Simulation summary

Crystal  System  Functional  Remark  Core-level Si 2p3/2 binding-energy shift (relative to Si bonded to 2 N and 2 C in gaseous SiMe2(NMe2)2) [eV]
α-cristobalite SiO2(101) surface with 4.9 single silanol groups per nm²  Si atom (in C5H15N2Si; bonded to 2 N and C, and to O of the surface) of the adsorbed product of the step O-H* + SiMe2(NMe2)2 → O-SiMe(NMe2)2* + CH4, 0.61 nm⁻² coverage  PBEsol ΔSCF on r2SCAN+rVV10 geometries  not checked against measurements; the product may have lower forms  0.99